rev-vdW-DF2 predicts that a neutral Ru-on-Mo antisite in WMo2Ru5 [Fmm2] (32-atom cell) has a density of states N(E) averaged over approximately EF ± 0.4 eV of 0.839 states/eV per atom.
PBEsol predicts that the C_i⁰ defect in Ru2Rh [P-3m1] (calculated in a cell of 54 atoms) has a density of states N(E) averaged over approximately EF ± 0.4 eV of 1.001 states/eV per atom.
optPBE-vdW predicts that CaNi5Al7 [C2] has a density of states N(E) averaged over approximately EF ± 0.4 eV of 0.479 states/eV per atom.
LDA gives Mo3VS3Te5 [P1] a density of states N(E) averaged over approximately EF ± 0.4 eV of 0.354 states/eV per atom.
r²SCAN predicts that ZrNi4In [F-43m] has a density of states N(E) averaged over approximately EF ± 0.4 eV of 0.800 states/eV per atom.
r2SCAN+rVV10 predicts that the Fe_Ni defect in MoNiAl10 [R-3] (1-in-4 replacement) has a density of states N(E) averaged over approximately EF ± 0.4 eV of 0.462 states/eV per atom.
r²SCAN gives Ba3Fe2AlO9 [P-3m1] a density of states N(E) averaged over approximately EF ± 0.4 eV of 0.266 states/eV per atom, a spin polarization near EF of 26.72 % and a largest single-site spin moment (m_max) of 3.076 Bohr magnetons.
r²SCAN predicts that the Ge_Co⁰ defect in CoNiZnGe [F-43m] (calculated in a cell of 32 atoms) has a density of states N(E) averaged over approximately EF ± 0.4 eV of 0.346 states/eV per atom, a spin polarization near EF of -12.64 % and a largest single-site spin moment (m_max) of 1.223 Bohr magnetons.
r2SCAN+D3(BJ) predicts that the Mg_Ta defect (site 1 of 2) in 6R-TaSe2 [R3m] (1-in-8 replacement) (remark: doubtful: the cells may differ in a second way, such as a distortion that only some of them made, so their differences needn't come from the stated change) has a density of states N(E) averaged over approximately EF ± 0.4 eV of 0.413 states/eV per atom.
HSE06+D3(BJ) predicts that the Cl_Se defect (next to 3 Pt) in Pt3NiSe8 [R-3m] (1-in-32 replacement) has a density of states N(E) averaged over approximately EF ± 0.4 eV of 0.181 states/eV per atom.
PBEsol predicts that In4Ga2Sb5P [C2] has a density of states N(E) averaged over approximately EF ± 0.4 eV of 0.537 states/eV per atom and an excess enthalpy over a mechanical mixture of C2/m In2GaSb3 and C2/m In2GaP3 of 2.011 meV per atom.
r2SCAN+SOC gives Ba2IrBiN [P4/mmm] a density of states N(E) averaged over approximately EF ± 0.4 eV of 0.367 states/eV per atom.
r²SCAN gives the V_Nb⁰ defect (next to 4 As and 2 P) in ordered Ta0.375Nb0.625As0.375P0.625 [Cm] (calculated in a cell of 32 atoms) a density of states N(E) averaged over approximately EF ± 0.4 eV of 0.398 states/eV per atom.
HSE06 gives KLaFe2O6 [P4/mmm] a density of states N(E) averaged over approximately EF ± 0.4 eV of 0.084 states/eV per atom and a largest single-site spin moment (m_max) of 3.608 Bohr magnetons.
r²SCAN predicts that the V_Bi⁰ defect in La6AlBi [P4/mmm] (calculated in a cell of 32 atoms) has a density of states N(E) averaged over approximately EF ± 0.4 eV of 1.253 states/eV per atom.
r²SCAN predicts that Ti substituting for Zr in Zr2AgSe4 [I41/amd] (1 in 8) has a density of states N(E) averaged over approximately EF ± 0.4 eV of 0.411 states/eV per atom, a spin polarization near EF of 14.89 %, a net spin magnetic moment per cell of 1.923 Bohr magnetons and a largest single-site spin moment (m_max) of 1.136 Bohr magnetons.
HSE06 gives ScMnAl [Imma] a density of states N(E) averaged over approximately EF ± 0.4 eV of 0.656 states/eV per atom.
SOGGA gives La2Rh2In [P4/mbm] a density of states N(E) averaged over approximately EF ± 0.4 eV of 0.670 states/eV per atom.
r²SCAN predicts that the Sb_Sn defect in Ta5VSn2 [P-4m2] (1-in-8 replacement) has a density of states N(E) averaged over approximately EF ± 0.4 eV of 0.967 states/eV per atom.
mTASK predicts that the V_Mg⁰ defect in Mg2Zn3Al [R-3m] (calculated in a cell of 24 atoms) has a density of states N(E) averaged over approximately EF ± 0.4 eV of 0.264 states/eV per atom.
MS-B86bl gives the Ga_Pt defect (next to 6 Te) in Pt2Te3 [R-3m] (Ga doping level: 25%) a density of states N(E) averaged over approximately EF ± 0.4 eV of 0.434 states/eV per atom.
GFN1-xTB (tight binding) gives the Re_Ti defect in TiS [P-6m2] (1-in-18 replacement) (remark: doubtful: it relaxed to a cell whose proportions differ from the given one's by over 8%) a density of states N(E) averaged over approximately EF ± 0.4 eV of 2.653 states/eV per atom.
LDA predicts that the V_Co⁰ defect in CoAl3 [P42/mnm] (calculated in a cell of 32 atoms) has a density of states N(E) averaged over approximately EF ± 0.4 eV of 0.305 states/eV per atom.
MS-PBEl gives Ti2Rh5Si [Pbam] a density of states N(E) averaged over approximately EF ± 0.4 eV of 0.379 states/eV per atom.